TlSbP$_2$Se$_6$ (P2$_1$, no. 4)
functional: r2SCAN+rVV10
net moment: 0.00 μB/atom

layered α-LiAlO$_2$
functional: r2SCAN+rVV10
net moment: 0.00 μB/atom

V$_9$O$_{10}$ (vanadium oxide) (P-1, no. 2)
functional: r2SCAN+U
net moment: 0.00 μB/atom

BeMnN2 (I-42d, No. 122)
functional: r²SCAN
net moment: 0.74 μB/atom

CoOsO$_4$ (cobalt osmium oxide) (F-43m, no. 216)
functional: GGA-PBE
net moment: 0.17 μB/atom

sulvanite Cu$_3$NbS$_4$
functional: r2SCAN+rVV10
net moment: 0.00 μB/atom

2H-AgAlO$_2$
functional: r2SCAN+rVV10
net moment: 0.00 μB/atom

Ge$_3$Si$_7$O$_{20}$ (I-4, no. 82)
functional: r²SCAN
net moment: 0.00 μB/atom

SrY$_4$Ge$_3$ (strontium yttrium germanide) (P-6c2, no. 188)
functional: r²SCAN
net moment: 0.00 μB/atom

NaCuFe$_2$S$_4$ (sodium copper iron sulfide) (P2$_1$, no. 4)
functional: r²SCAN
net moment: 0.00 μB/atom

Ti$_3$AlN (titanium aluminum nitride) (Cmcm, no. 63)
functional: r²SCAN
net moment: 0.00 μB/atom

FeHPO$_4$·H$_2$O (P2$_1$, no. 4)
functional: r2SCAN+U
net moment: 0.00 μB/atom

ZnHfTeO$_6$ (P-31c, no. 163)
functional: r2SCANh
net moment: 0.00 μB/atom

inverse perovskite LiSrH3 (Pm-3m)
functional: r²SCAN
net moment: 0.00 μB/atom

Ba$_2$TbSbO$_6$ (Fm-3m, no. 225)
functional: r²SCAN
remark: 4f moments left out
net moment: 0.00 μB/atom

La$_2$Cu$_{11}$Ga$_6$ intermetallic (R-3m, no. 166)
functional: GGA-PBE
net moment: 0.00 μB/atom

Lu2C (R-3m)
functional: r2SCAN+rVV10
net moment: 0.06 μB/atom

SrGa2Te4 (I422)
functional: r2SCAN+rVV10
net moment: 0.00 μB/atom

RhSbSe$_2$S (Pnma, no. 62)
functional: r²SCAN
net moment: 0.00 μB/atom

NbI$_3$Br$_2$ (C2/m, no. 12)
functional: r2SCAN+D4
net moment: 0.00 μB/atom

α-UO$_3$ (P-3m1, no. 164)
functional: r2SCAN+U
net moment: 0.00 μB/atom

CaMn$_4$O$_8$ (calcium manganese oxide) (C2/m, no. 12)
functional: r2SCANh
net moment: 0.00 μB/atom

Li$_9$Mn$_4$Ti$_3$O$_{16}$ (lithium manganese titanium oxide) (R3, no. 146)
functional: r²SCAN
net moment: 0.53 μB/atom

SrMg$_2$Sb$_2$ (strontium magnesium antimonide) (P-3m1, no. 164)
functional: r2SCAN+rVV10
net moment: 0.00 μB/atom